Relaxed structures from a DFT study of these cases:
- an O vacancy with added H near the interface of amorphous ZrO2 on amorphous Al2O3
- an O vacancy near the interface of amorphous ZrO2 on amorphous Al2O3

They can include metastable forms and reference structures, such as a clean host or a free molecule. Learned potentials proposed many of the starting structures, and made any amorphous part.

A periodic cell (Al52HO157Zr40, charge +3), relaxed in r2SCAN:
250
Lattice="11 0 0 0 11 0 0 0 23.5601" pbc="T T T"
O 6.56 2.537 0.039
Al 7.794 5.606 0.034
O 0.711 4.438 0.147
Al 3.285 7.083 0.146
Zr 0.055 6.499 0.216
Zr 1.115 9.429 0.369
Zr 4.586 2.179 0.455
O 9.613 3.037 0.463
O 7.097 7.157 0.479
O 2.332 0.098 0.612
O 3.758 5.335 0.577
Zr 8.192 1.682 0.855
O 8.877 10.809 0.942
O 10.094 8.223 1.046
Zr 8.016 8.86 1.041
Zr 4.498 9.952 1.057
O 1.688 7.507 1.298
O 4.402 7.741 1.45
O 7.443 4.905 1.635
O 0.827 1.882 1.669
O 6.385 9.895 1.727
Zr 5.355 5.737 1.931
O 4.403 0.99 2.004
O 5.007 3.599 2.021
O 10.21 5.796 2.112
Zr 0.014 3.748 2.171
O 0.76 9.786 2.396
O 7.052 1.496 2.599
O 3.347 9.822 2.735
Zr 2.083 0.546 2.781
O 1.632 4.296 3.058
Zr 10.62 8.088 3.059
O 8.492 8.982 3.093
Zr 2.977 7.908 3.319
Zr 8.319 5.312 3.426
O 3.945 6.114 3.413
O 6.668 6.686 3.368
Zr 5.226 2.328 3.597
O 9.503 3.569 3.583
Zr 7.362 10.717 3.648
O 1.212 7.087 3.953
O 9.108 0.729 4.137
O 3.345 1.519 4.128
O 6.936 3.868 4.219
O 9.377 6.967 4.384
O 0.987 0.763 4.46
O 5.961 9.472 4.471
Zr 2.678 4.931 4.614
O 4.408 3.837 4.719
Zr 7.442 7.901 4.897
Zr 8.366 2.468 5.007
O 10.852 8.986 4.971
O 6.528 1.327 5.109
O 3.406 8.346 5.256
Zr 10.412 10.867 5.5
O 8.366 9.764 5.576
O 1.788 3.378 5.651
O 7.533 5.94 5.674
Zr 2.365 1.42 5.983
Zr 5.832 4.711 5.99
Zr 10.95 7.148 6.021
O 1.638 5.906 6.155
Zr 4.758 9.454 6.221
O 10.029 1.964 6.274
O 10.226 5.19 6.292
O 4.157 0.439 6.405
O 4.188 5.884 6.465
O 7.728 3.446 6.713
O 6.508 8.315 6.689
O 1.316 10.883 6.755
O 4.876 3.275 7.235
Zr 0.773 4.146 7.247
O 1.105 8.103 7.431
Zr 8.513 5.245 7.514
Zr 5.747 1.447 7.565
Zr 2.905 6.927 7.634
O 9.353 7.361 7.606
Zr 7.812 9.738 7.566
O 9.925 10.483 7.553
O 7.772 0.844 7.681
O 1.628 2.353 7.97
O 6.451 5.329 7.952
O 3.745 8.77 8.018
O 5.83 10.362 8.003
Zr 9.542 1.669 8.252
O 10.041 3.783 8.442
Zr 0.753 9.911 8.418
O 1.578 5.507 8.557
O 4.059 1.088 9.084
Zr 5.135 4.316 9.054
O 6.185 2.494 9.285
O 10.987 0.8 9.534
O 8.581 5.616 9.549
O 4.105 6.124 9.504
O 8.392 9.379 9.477
Zr 4.307 10.085 9.602
O 3.267 3.648 9.844
Zr 9.496 7.501 9.799
O 2.171 10.502 9.823
Zr 2.208 1.802 9.882
O 0.081 8.743 9.995
O 8.921 2.268 10.123
O 5.751 8.54 10.255
O 2.307 7.449 10.431
Zr 2.196 5.348 10.498
Zr 9.591 4.165 10.632
O 0.797 3.815 10.695
O 5.793 0.021 10.805
Zr 5.419 1.97 11.12
O 5.641 4.135 11.101
O 10.554 6.173 11.135
Zr 4.41 7.371 11.21
Zr 7.287 9.698 11.169
Zr 10.11 0.957 11.441
O 8.427 7.88 11.437
O 3.651 9.249 11.49
O 3.539 1.647 11.625
Zr 1.522 9.032 11.556
O 1.14 1.545 11.897
O 8.184 0.4 11.963
O 10.818 10.12 12.239
O 10.049 2.841 12.283
O 8.277 4.747 12.318
O 3.189 5.881 12.277
O 6.121 6.639 12.349
Al 0.759 3.317 12.424
Al 6.496 4.913 12.352
O 6.359 2.134 12.947
Al 10.68 6.436 12.907
Al 7.649 7.399 12.899
Al 2.532 1.377 13.143
O 1.075 7.541 13.054
O 7.046 9.05 13.179
O 0.393 4.87 13.326
O 2.023 10.439 13.32
Al 8.034 1.365 13.532
O 2.189 3.176 13.539
Al 2.59 6.638 13.803
O 9.778 0.785 13.871
O 9.032 6.782 13.906
O 3.563 8.166 13.93
Al 0.239 10.704 13.91
O 4.02 0.756 14.028
O 6.569 4.693 14.112
Al 8.338 4.507 14.181
Al 3.521 9.987 14.256
Al 5.519 1.549 14.421
O 8.605 2.814 14.51
O 6.964 0.493 14.719
O 1.033 1.339 14.795
O 4.255 5.92 14.838
Al 6.937 9.7 14.821
Al 1.454 4.126 14.863
Al 10.234 2.147 15.066
Al 4.797 7.615 15.09
O 5.17 9.623 15.158
Al 5.331 4.657 15.328
O 1.785 5.887 15.254
O 6.584 7.521 15.447
O 5.185 2.879 15.573
O 10.863 3.789 15.624
O 8.463 9.214 15.633
O 0.134 10.158 15.639
Al 8.503 7.323 15.82
O 8.544 5.224 15.879
O 2.895 10.208 15.928
Al 1.502 0.27 16.152
O 9.815 1.27 16.54
O 2.404 3.76 16.514
Al 9.489 10.419 16.511
O 10.129 7.091 16.59
Al 10.283 5.197 16.663
O 4.295 7.849 16.797
Al 2.229 5.483 16.933
Al 4.528 10.136 16.858
O 5.898 5.091 16.99
Al 5.464 2.395 17.292
Al 6.125 7.673 17.316
O 4.926 0.774 17.373
Al 7.668 4.757 17.437
O 7.218 2.896 17.483
H 2.555 9.48 17.538
O 7.989 0.067 17.634
O 2.094 1.03 17.645
O 7.778 7.08 17.584
Al 8.544 1.71 17.667
O 0.69 5.62 17.752
O 5.912 9.392 17.769
Al 2.461 2.74 17.993
O 10.081 9.652 17.986
O 9.549 4.378 18.113
O 3.324 5.9 18.224
Al 10.414 7.902 18.153
O 3.156 9.565 18.306
O 4.311 3.329 18.42
Al 4.988 5.202 18.563
Al 3.784 7.661 18.553
Al 7.051 10.205 18.809
O 5.476 6.98 18.878
O 1.085 3.296 19.067
O 7.508 5.095 19.203
Al 2.724 0.161 19.317
O 9.135 2.016 19.273
Al 0.152 4.803 19.301
Al 7.851 6.916 19.42
O 9.676 6.95 19.546
O 0.517 8.611 19.524
Al 10.696 10.21 19.58
Al 8.704 3.786 19.72
O 7.686 8.804 19.667
O 1.003 0.33 19.893
O 2.888 1.925 19.937
O 6.691 0.348 20.192
O 3.116 7.724 20.196
O 5.1 4.775 20.299
O 1.013 5.997 20.341
Al 1.09 2.067 20.375
Al 4.008 3.273 20.429
O 3.767 10.489 20.625
Al 8.276 1.205 20.652
O 10.126 4.18 20.723
Al 0.033 7.408 20.686
O 9.481 10.758 20.697
O 7.686 2.958 20.894
Al 2.651 6.152 21.039
O 7.17 6.912 21.129
Al 5.266 0.185 21.369
O 2.9 4.362 21.363
Al 7.227 8.66 21.367
Al 3.948 8.758 21.437
O 5.035 2.293 21.509
Al 5.721 5.993 21.45
O 5.641 9.314 21.682
O 0.523 2.362 22.026
Al 6.464 3.237 22.007
O 4.356 6.906 22.067
O 0.131 8.027 22.319
O 8.371 1.085 22.424
Al 10.36 3.798 22.523
O 6.458 4.89 22.615
O 8.365 9.201 22.559
Al 9.407 10.661 22.562
O 1.978 6.272 22.703
O 9.431 5.468 22.931
O 0.112 10.941 23.023
O 4.962 0.314 23.13
O 3.091 8.879 23.054
Al 2.478 4.462 23.157
Al 1.235 1.451 23.503
O 2.721 2.69 23.464

A periodic cell (Al52HO157Zr40, charge +2, net moment 1 μB), relaxed in r2SCAN:
250
Lattice="11 0 0 0 11 0 0 0 23.5601" pbc="T T T"
Al 3.248 7.117 0.062
O 0.701 4.474 0.164
Zr 0.023 6.5 0.277
Zr 4.579 2.246 0.422
Zr 1.081 9.446 0.383
O 9.601 3.072 0.524
O 3.72 5.386 0.51
O 7.072 7.259 0.464
O 2.307 0.109 0.593
Zr 8.114 1.785 0.865
Zr 4.484 9.975 1.032
O 8.831 10.889 0.988
O 10.063 8.246 1.126
Zr 8.009 8.918 1.095
O 1.682 7.518 1.254
O 4.382 7.767 1.375
O 7.415 4.984 1.548
O 0.852 1.903 1.67
O 6.351 9.931 1.76
Zr 5.33 5.786 1.861
O 4.349 1.055 1.978
O 4.976 3.66 2.006
O 10.178 5.783 2.121
Zr 0.012 3.747 2.189
O 0.781 9.786 2.411
O 6.991 1.532 2.594
O 3.36 9.847 2.712
Zr 2.107 0.572 2.774
O 1.62 4.317 3.081
Zr 10.602 8.107 3.113
O 8.471 9.014 3.137
O 6.654 6.698 3.348
Zr 2.953 7.924 3.273
Zr 8.284 5.32 3.359
O 3.925 6.139 3.362
Zr 5.203 2.376 3.575
O 9.481 3.574 3.571
Zr 7.325 10.751 3.668
O 1.206 7.086 3.927
O 9.089 0.736 4.135
O 3.341 1.556 4.126
O 6.928 3.883 4.197
O 9.356 6.955 4.384
O 1 0.757 4.463
O 5.96 9.467 4.476
Zr 2.679 4.971 4.621
O 4.407 3.878 4.713
Zr 7.432 7.898 4.888
Zr 8.358 2.486 5.003
O 10.842 8.977 5.012
O 6.523 1.339 5.102
O 3.39 8.368 5.191
Zr 10.407 10.88 5.498
O 8.357 9.767 5.592
O 1.819 3.385 5.652
O 7.506 5.945 5.692
Zr 2.378 1.407 5.986
Zr 5.823 4.717 6.007
Zr 10.918 7.137 6.065
O 1.621 5.91 6.17
Zr 4.745 9.419 6.205
O 4.175 0.4 6.333
O 10.024 1.946 6.262
O 10.211 5.168 6.291
O 4.175 5.898 6.458
O 7.716 3.439 6.704
O 6.511 8.29 6.684
O 1.328 10.863 6.757
O 4.883 3.239 7.228
Zr 0.762 4.127 7.23
Zr 5.749 1.408 7.547
Zr 8.499 5.231 7.521
O 1.103 8.075 7.463
O 9.937 10.461 7.543
O 9.361 7.337 7.605
Zr 7.82 9.698 7.567
O 7.778 0.808 7.686
Zr 2.894 6.89 7.688
O 1.592 2.32 7.931
O 6.441 5.285 7.985
O 3.749 8.737 8.008
O 5.836 10.329 7.976
Zr 9.558 1.614 8.25
O 10.035 3.727 8.422
Zr 0.771 9.889 8.422
O 1.548 5.47 8.568
O 4.006 1.016 8.924
Zr 5.128 4.225 9.081
O 6.177 2.417 9.309
O 0.008 0.735 9.522
O 8.64 5.581 9.547
O 4.116 6.08 9.482
O 8.456 9.309 9.472
Zr 4.331 10.066 9.575
Zr 2.264 1.803 9.81
O 3.231 3.661 9.763
O 2.199 10.452 9.823
Zr 9.533 7.439 9.856
O 0.099 8.739 10.036
O 8.944 2.183 10.113
O 5.805 8.514 10.209
O 2.325 7.419 10.374
Zr 2.153 5.332 10.517
Zr 9.631 4.059 10.603
O 0.863 3.68 10.67
O 5.851 10.981 10.744
O 5.603 4.061 11.125
O 10.726 6.059 11.075
Zr 7.339 9.637 11.135
Zr 4.479 7.314 11.155
Zr 5.648 1.915 11.255
Zr 10.199 0.848 11.446
O 3.7 1.699 11.522
O 8.506 7.791 11.504
Zr 1.571 8.987 11.534
O 3.693 9.204 11.464
O 1.29 1.425 11.811
O 8.266 0.392 11.975
O 10.143 2.732 12.249
O 8.274 4.508 12.153
O 3.279 5.856 12.25
O 6.204 6.607 12.226
Al 6.549 4.877 12.288
Al 0.852 3.143 12.4
O 10.906 10.065 12.353
Al 10.848 6.301 12.852
Al 2.769 1.245 12.979
O 1.191 7.492 13.016
O 6.468 2.104 13.074
Al 7.675 7.339 13.053
O 7.221 9.104 13.093
O 0.69 4.764 13.216
O 2.126 10.479 13.368
Al 8.166 1.442 13.52
O 2.08 2.798 13.726
O 9.206 6.342 13.709
Al 2.777 6.646 13.804
O 4.262 0.635 13.854
O 9.967 0.827 13.912
O 3.768 8.162 13.892
O 6.662 4.712 14.048
Al 0.383 10.696 14.009
Al 8.441 4.589 14.114
Al 3.677 9.945 14.188
O 8.73 2.88 14.495
O 7.234 0.507 14.741
Al 5.633 1.407 14.672
Al 7.163 9.764 14.698
Al 1.516 4.149 14.826
O 4.367 5.958 14.811
O 6.912 7.328 14.832
Al 5.086 7.608 15.052
O 5.46 9.539 15.098
Al 10.259 2.138 15.188
O 1.86 5.948 15.191
O 1.019 1.111 15.301
Al 5.434 4.696 15.287
O 5.186 2.969 15.48
O 10.905 3.805 15.575
O 8.515 9.201 15.7
O 0.233 10.153 15.781
O 3.137 10.153 15.865
O 8.453 5.163 15.974
Al 8.246 7.354 16.034
O 2.473 3.87 16.389
O 5.261 0.775 16.595
O 9.691 1.234 16.598
Al 10.217 5.146 16.636
O 9.909 7.03 16.58
Al 9.47 10.406 16.635
Al 1.795 10.951 16.635
O 4.577 7.908 16.724
Al 4.713 10.053 16.691
Al 2.291 5.595 16.9
O 5.861 5.005 17.051
Al 5.407 2.415 17.169
Al 7.592 4.604 17.446
O 7.157 2.82 17.497
O 0.669 5.6 17.606
O 7.396 7.379 17.616
O 2.446 1.252 17.704
Al 8.442 1.639 17.737
H 1.129 7.795 17.781
O 7.964 10.962 17.766
Al 2.514 2.962 17.875
Al 5.703 7.872 18.013
Al 10.454 7.851 18.007
O 9.651 4.297 18.133
O 10.147 9.609 18.08
O 5.516 9.632 18.242
O 2.251 9.989 18.237
O 3.284 5.673 18.317
O 4.295 3.148 18.423
Al 4.92 5.155 18.609
O 1.218 3.412 19.037
Al 1.901 8.521 19.013
Al 6.964 10.271 18.994
Al 0.219 4.862 19.199
O 7.657 5.142 19.154
O 9.041 2.038 19.312
O 5.578 6.756 19.341
Al 2.561 0.377 19.385
Al 7.806 6.967 19.42
O 9.659 7.116 19.466
Al 8.803 3.827 19.744
Al 10.581 10.376 19.663
O 0.773 0.632 19.781
O 7.561 8.827 19.758
O 0.507 8.908 20.041
O 0.974 6.204 20.184
O 2.989 7.881 20.159
O 6.626 0.496 20.251
O 2.772 1.94 20.296
O 5.237 4.526 20.305
Al 1.01 2.28 20.422
Al 3.947 3.234 20.484
O 3.707 10.54 20.57
Al 8.206 1.313 20.743
O 10.275 4.199 20.697
Al 10.861 7.449 20.784
O 9.336 10.829 20.755
Al 2.632 6.24 20.942
O 7.792 3.116 21.022
Al 5.709 6.077 21.179
O 7.318 6.899 21.228
O 2.88 4.456 21.291
Al 5.179 0.277 21.381
Al 3.927 8.814 21.371
O 5.023 2.276 21.54
Al 7.193 8.647 21.483
O 5.604 9.361 21.686
Al 6.371 3.41 21.912
O 4.296 6.926 21.884
O 0.438 2.408 22.098
O 10.963 7.982 22.426
O 8.294 1.138 22.491
Al 10.319 3.836 22.569
O 6.316 5.042 22.566
O 1.92 6.312 22.618
O 8.342 9.257 22.616
Al 9.344 10.732 22.633
O 9.394 5.471 22.904
O 3.058 8.902 23
O 0.073 10.952 23.023
O 4.947 0.352 23.146
Al 2.448 4.52 23.092
O 2.711 2.743 23.41
Al 1.229 1.48 23.497
O 6.527 2.688 23.546
Al 7.712 5.716 23.464

A periodic cell (Al52HO157Zr40, charge +2, net moment 1 μB), relaxed in r2SCAN:
250
Lattice="11 0 0 0 11 0 0 0 23.5601" pbc="T T T"
Al 3.286 7.12 0.072
O 0.734 4.47 0.166
Zr 0.046 6.504 0.266
Zr 4.62 2.231 0.407
Zr 1.118 9.444 0.374
O 9.634 3.078 0.527
O 3.73 5.384 0.53
O 7.116 7.281 0.46
O 2.342 0.112 0.589
Zr 8.148 1.78 0.829
Zr 4.511 9.977 1.049
O 8.862 10.896 0.97
O 10.091 8.245 1.115
Zr 8.053 8.944 1.073
O 1.719 7.527 1.26
O 4.412 7.763 1.395
O 7.438 4.992 1.535
O 0.888 1.908 1.646
O 6.383 9.929 1.765
Zr 5.35 5.775 1.86
O 4.373 1.048 1.975
O 5.012 3.645 1.986
O 10.206 5.783 2.123
Zr 0.036 3.744 2.184
O 0.789 9.798 2.402
O 7.018 1.531 2.569
O 3.37 9.841 2.719
Zr 2.119 0.57 2.763
O 1.64 4.304 3.095
Zr 10.614 8.117 3.105
O 8.496 9.015 3.127
Zr 8.309 5.32 3.333
O 6.669 6.688 3.35
Zr 2.971 7.913 3.27
O 3.94 6.125 3.367
Zr 5.227 2.361 3.561
O 9.503 3.576 3.571
Zr 7.343 10.75 3.654
O 1.213 7.097 3.929
O 9.103 0.742 4.137
O 3.364 1.532 4.127
O 6.949 3.887 4.186
O 9.361 6.955 4.383
O 1.011 0.759 4.46
O 5.97 9.469 4.474
Zr 2.703 4.959 4.63
O 4.425 3.854 4.71
Zr 7.438 7.894 4.881
Zr 8.37 2.492 4.995
O 10.848 8.982 5.01
O 6.534 1.338 5.08
O 3.403 8.354 5.2
Zr 10.419 10.884 5.492
O 8.365 9.768 5.585
O 1.836 3.369 5.668
O 7.489 5.954 5.716
Zr 2.394 1.397 5.981
Zr 5.828 4.697 6.007
Zr 10.919 7.13 6.047
O 1.608 5.896 6.159
Zr 4.753 9.414 6.205
O 10.037 1.962 6.271
O 10.198 5.167 6.291
O 4.184 0.398 6.359
O 4.167 5.875 6.44
O 7.688 3.437 6.694
O 6.514 8.296 6.683
O 1.339 10.86 6.763
O 4.851 3.218 7.241
Zr 0.744 4.104 7.217
Zr 8.483 5.229 7.516
O 1.102 8.063 7.455
O 9.944 10.465 7.538
Zr 5.759 1.401 7.56
O 9.349 7.347 7.6
Zr 7.824 9.703 7.556
O 7.789 0.813 7.678
Zr 2.889 6.877 7.669
O 1.587 2.31 7.964
O 6.419 5.251 8.002
O 3.76 8.718 8.013
O 5.839 10.331 7.988
Zr 9.574 1.607 8.259
O 10.008 3.728 8.416
Zr 0.759 9.877 8.419
O 1.589 5.414 8.547
O 4.001 1.014 8.982
Zr 5.111 4.182 9.084
O 6.168 2.397 9.321
O 0.007 0.729 9.549
O 8.603 5.589 9.536
O 4.099 6.031 9.461
O 8.457 9.346 9.468
Zr 4.326 10.049 9.586
Zr 2.237 1.765 9.831
Zr 9.503 7.451 9.829
O 2.191 10.424 9.837
O 3.233 3.589 9.898
O 0.086 8.722 10.014
O 8.947 2.182 10.119
O 5.812 8.504 10.196
O 2.313 7.404 10.33
Zr 2.13 5.329 10.508
O 0.803 3.718 10.634
Zr 9.589 4.074 10.596
O 5.836 10.963 10.736
O 10.677 6.086 11.037
Zr 4.479 7.28 11.099
Zr 7.335 9.651 11.125
O 5.575 4.021 11.154
Zr 5.566 1.882 11.276
Zr 10.148 0.895 11.484
O 8.459 7.799 11.477
Zr 1.56 8.996 11.512
O 3.696 9.139 11.48
O 3.695 1.464 11.679
O 1.242 1.477 11.839
O 8.182 0.445 11.978
O 8.216 4.484 12.141
O 3.268 5.885 12.243
O 6.164 6.605 12.239
O 10.134 2.784 12.276
Al 6.502 4.875 12.302
O 10.908 10.105 12.293
Al 0.832 3.231 12.366
Al 10.767 6.342 12.808
Al 7.641 7.35 13.035
O 1.135 7.505 12.993
Al 2.594 1.294 13.071
O 7.223 9.12 13.095
O 6.257 1.943 13.168
O 0.624 4.841 13.186
O 2.131 10.384 13.349
Al 8.06 1.392 13.574
O 2.161 3.013 13.583
O 9.13 6.352 13.645
Al 2.663 6.633 13.756
O 9.868 0.789 13.882
O 3.66 8.093 14.03
Al 0.3 10.636 14.022
Al 8.414 4.583 14.101
O 6.626 4.682 14.053
Al 3.55 9.844 14.309
O 3.795 0.885 14.437
O 8.667 2.862 14.469
Al 7.055 9.722 14.708
O 7.178 0.474 14.841
Al 5.546 1.375 14.808
Al 1.487 4.165 14.791
O 6.849 7.365 14.835
O 4.34 5.881 14.927
O 1.059 1.129 14.994
O 5.303 9.675 14.987
Al 10.268 2.135 15.084
Al 5.035 7.506 15.072
O 1.838 5.926 15.175
Al 5.466 4.66 15.36
O 10.848 9.675 15.442
O 10.868 3.826 15.513
O 5.233 2.947 15.611
Al 2.539 0.838 15.921
O 8.447 5.229 15.941
O 8.271 9.196 15.857
O 3.04 10.117 16.047
Al 8.227 7.325 16.053
O 9.992 7.091 16.316
O 2.421 3.785 16.402
O 9.735 1.252 16.521
Al 10.245 5.231 16.572
Al 9.342 10.465 16.569
O 5.209 0.748 16.708
O 4.731 8.013 16.738
Al 0.003 8.463 16.718
Al 4.769 9.965 16.757
Al 2.311 5.54 16.866
O 5.928 5.019 17.087
Al 5.497 2.402 17.285
O 7.237 2.835 17.545
Al 7.673 4.657 17.491
O 0.691 5.706 17.545
H 2.446 9.844 17.451
O 2.561 1.28 17.621
O 7.483 7.244 17.679
O 8.066 0.055 17.84
Al 8.591 1.726 17.752
O 10.305 9.683 17.871
Al 2.519 3.008 18.012
O 9.594 4.4 18.069
Al 5.831 7.849 18.081
O 3.338 5.663 18.241
O 5.67 9.619 18.276
O 2.476 9.762 18.436
O 4.357 3.197 18.456
Al 4.969 5.148 18.63
O 1.118 3.561 18.992
Al 7.103 10.268 19.04
Al 1.821 8.2 19.076
Al 0.13 5.125 19.187
O 7.619 5.105 19.23
O 9.197 2.114 19.331
Al 2.572 0.373 19.365
O 5.528 6.749 19.381
Al 7.998 6.9 19.482
Al 10.621 10.362 19.51
O 0.8 0.656 19.673
O 9.735 6.704 19.712
O 7.718 8.789 19.748
Al 8.843 3.881 19.779
O 1.169 6.415 20.044
O 0.497 8.928 20.002
O 2.721 2.06 20.087
O 3.073 7.919 20.218
O 6.709 0.512 20.263
Al 0.902 2.356 20.319
O 5.268 4.516 20.36
Al 3.948 3.256 20.492
O 3.722 10.648 20.617
Al 8.295 1.34 20.716
O 10.344 4.223 20.713
O 9.397 10.831 20.659
Al 10.866 7.493 20.764
O 7.813 3.108 21.004
Al 2.729 6.292 21.002
Al 5.736 6.094 21.191
O 2.899 4.487 21.293
O 7.332 6.904 21.254
Al 5.243 0.31 21.375
Al 3.957 8.895 21.377
O 5.01 2.256 21.515
Al 7.244 8.645 21.46
O 5.658 9.383 21.603
Al 6.368 3.432 21.853
O 4.338 6.922 21.948
O 0.47 2.402 22.061
O 0.03 8.001 22.424
O 8.431 1.161 22.453
Al 9.422 10.722 22.55
Al 10.36 3.835 22.569
O 6.342 5.04 22.577
O 1.936 6.315 22.627
O 8.39 9.275 22.584
O 9.428 5.473 22.92
O 3.114 8.92 23.019
O 0.128 10.947 22.994
Al 2.473 4.518 23.095
O 5.019 0.333 23.15
O 2.753 2.736 23.378
Al 7.737 5.735 23.447
Al 1.265 1.479 23.465
O 6.556 2.659 23.481
